Simulation summary

DFT-HSE06 run on Cu4WHf in F-43m (remark: doubtful; without LO-TO splitting) finished: top optical phonon = 313 cm⁻¹